r²SCAN+rVV10 run on Cs2Hg2STe2 (space group C2/m) finished: effective mass of electrons = 0.34 m_e